* α-quartz SiO₂ [P3₂21], C–N defect pair (C_Si–N_O), charge -1, atom: N with 1 C at 1.32 Å and 1 Si at 1.63 Å, part of the defect: r²SCAN net Bader charge on N in the ground state -1.82 e
* Al vacancy on Al-terminated L12 Al3Sc(110), most stable termination, unreconstructed: RPBE + transition-state theory with r²SCAN vibrations (remark: the same calculation in r2SCAN missed its lab check on pure metals' adatoms) log10 of the defect diffusion coefficient along [001] in cm²/s at 300 °C -8.0, decimal logarithm of the thickness-weighted surface mass diffusivity δD in cm³/s at 100 °C, [001] direction, in the stoichiometric crystal -23.5, decimal logarithm of the thickness-weighted surface mass diffusivity δD in cm³/s at 300 °C, [001] direction, in the stoichiometric crystal -18.6, decimal logarithm of the thickness-weighted surface mass diffusivity δD in cm³/s at 400 °C, [001] direction, in the stoichiometric crystal -17.2
* OH-terminated a-WO₃ (4.1 OH/nm²) as a model for tungsten native oxide, 3-hexyne adsorbed, 10 Pa gas pressure, 1.46 nm² cell: transition-state theory on rev-vdW-DF2//r²SCAN+rVV10 (remark: not checked against measurements; one patch of a glass that a learned potential made) log10 of the equilibrium site occupancy (fraction of sites) by the intact molecule at 250 °C, neglecting reactions -5.6
* an isolated pair of neutral Tc and Pb atoms, lowest electronic state found, spin-unrestricted: scalar-relativistic r²SCAN excess of α over β electrons at an interatomic distance of 0.9 Å 1, excess of α over β electrons at an interatomic distance of 1 Å 1, excess of α over β electrons at an interatomic distance of 1.1 Å 1, excess of α over β electrons at an interatomic distance of 1.2 Å 1, excess of α over β electrons at an interatomic distance of 1.3 Å 1, excess of α over β electrons at an interatomic distance of 1.4 Å 1
* adsorbate-free Cu (111) facet, C atom (bonded to 3 H and N) of intact adsorbed MeNH2, adsorption density 1.14 nm⁻²: PBEsol ΔSCF on r²SCAN+rVV10 geometries (remark: its lab check passed, but had no case like this) C 1s core-level binding energy relative to E_F (calibrated against one experimental peak) 285.87 eV
* the gas-phase dissociative ionization e⁻ + IrCp(CO)(N2) → IrCp(N2)⁺ + CO + 2 e⁻: r²SCAN-D4//ωB97X-D3(BJ) (remark: not checked against measurements) E_th (thermochemical, 0 K) 9.86 eV
* CCCC* → CCC* + C* on Ru(101̄5): rev-vdW-DF2 C···C distance in the TS, breaking bond 2.08 Å, magnitude of the imaginary frequency at the transition state in the rigid-slab approximation 499 cm-1, net adsorbate charge at the transition state from Bader analysis -1.66 e, ZPE correction to E_a,fwd -0.06 eV
* Si dangling bond backed by two O and one Si near the SiO₂/Si(110) interface, 1.4 Å into the amorphous SiO2 from interface 1, total charge 0, reaction: Si• + HF → Si-F + H: r²SCAN (remark: one path at one site in one model; the released atom ends up bonded, not free; more than one step, with one saddle converged; not checked against measurements) forward energy barrier 0.18 eV, reverse activation energy 1.39 eV
* otherwise hydrogen-terminated Si(001) 2x1 surface with rebonded SB-type steps, reaction SiH2Cl2(g) → SiH2Cl* + Cl* (dissociative adsorption) at the two atoms of the upper terrace's last dimer (bare Si and bare Si), surface cell area 4.73 nm²: r²SCAN+rVV10 (remark: this method missed its lab check on barriers) activation energy from the adsorbed state 0.10 eV, energy of the transition state above the separated reactants -0.20 eV, reverse activation energy 2.08 eV, effective energy barrier (largest climb from any state to any later state on the path) 0.10 eV
* a-In-Zn-O (cation ratio In:Zn = 1:3), O atom (bonded to 2 In and 2 Zn; 3.34 Å from the defect) at an O vacancy (charge 0; the missing O was bonded to 3 In and 1 Zn; nearest metals In at 2.0 Å, In at 2.0 Å, In at 2.7 Å, Zn at 2.7 Å and Zn at 2.9 Å): LAK on r²SCAN geometries (remark: such values missed their lab check; a learned potential made the glass; it may ionize in a larger cell) nuclear quadrupole coupling constant C_Q of ¹⁷O 3.08 MHz
* non-crystalline In–Ga–Zn oxide with [In]:[Ga]:[Zn] = 2:1:1, O atom (bonded to 2 In and 1 Ga; 2.97 Å from the defect) at interstitial H (charge -1; as H on metal; nearest metals Ga at 1.6 Å, In at 2.1 Å, Ga at 2.9 Å, Ga at 3.3 Å and Ga at 3.7 Å): LAK on r²SCAN geometries (remark: such values missed their lab check; a learned potential made the glass; usually not the lowest form at this charge; includes a lasting rearrangement of the glass) nuclear quadrupole coupling constant C_Q of ¹⁷O 4.35 MHz
* C15 TiCr₂, DFT-r2SCAN optimised crystal structure: PBEsol + Boltzmann transport with a constant mean free path (remark: not checked against measurements) transverse orbital magnetoresistance ratio averaged over three axes for field times mean free path of 100 T nm 0.62 %, transverse orbital magnetoresistance ratio averaged over three axes for field times mean free path of 1000 T nm 24 %, orbital Δρ/ρ (B ∥ I, three-axis average, Bℓ = 100 T nm) 0.097 %, orbital Δρ/ρ (B ∥ I, three-axis average, Bℓ = 1000 T nm) 3.9 %
* hydroxylated monoclinic ZrO2(-111), with 4.5 bridging OH per nm², reaction O-Zr(NMe2)3* + H2O → O-Zr(NMe2)2(OH)* + HNMe2 (co-reactant's ligand exchange; following O-H* + Zr(NMe2)4 → O-Zr(NMe2)3* + HNMe2; the grafted Zr is bonded to two O of the surface), 1.33 nm² cell: HSE06-D3(BJ)//r²SCAN+rVV10 (remark: not checked against measurements) energy of adsorption before reaction, with negative values for bound states -1.18 eV, net reaction energy including product desorption, from separated reactants to separated products -0.65 eV, E_rxn at the most stable site found (separated products vs. separated reactants) -0.75 eV, reaction energy excluding product desorption (separated reactants to adsorbed products) -0.81 eV, desorption energy of the gas-phase product 0.16 eV
* bare W(110), reaction Zr(NMe2)4 → C8H23N4Zr* + H* (by C-H scission; Zr(NMe2)4 = tetrakis(dimethylamido)zirconium) at a full inhibitor layer of butanethiol (bound by BuSH → C4H9* + S* + ½ H2; 2.7 per nm²), less one molecule per cell,, 1.48 nm² cell, gas at 10 Pa: transition-state theory on optB88-vdW//r²SCAN+rVV10 (remark: not checked against measurements; assumes that the H is carried off; from a constrained structure, not a true saddle; its electronic state is in doubt; other bonds change too; the top may be a constrained point on the way into the layer; with estimated vibrations) lg(r_net / s⁻¹) per site, competing pathways excluded, T = 150 °C 4.2, lg(r_net / s⁻¹) per site, competing pathways excluded, T = 250 °C 3.1, lg(r_net / s⁻¹) per site, competing pathways excluded, T = 350 °C 1.6
* Si0.5Ge0.5(100)-(2×1), with one Cl on each dimer atom, reaction PCl3 → PCl2* + Cl* (opening one of the surface's Si-Ge bonds), 1.22 nm² cell: optB88-vdW//r²SCAN+rVV10 (remark: not checked against measurements; one random arrangement of the alloy) reaction energy from the separated reactants to the adsorbed products 0.49 eV
* (Li, P)-codoped w-AlN with Li on 12.5% and P on 12.5% of cation sites, fully relaxed Al₃₆Li₆P₆N₄₈ supercell, one special quasi-random structure: HSE06 (remark: the same calculation in r2SCAN+rVV10 missed its lab check) piezoelectric coupling coefficient k_t^2 8.1 %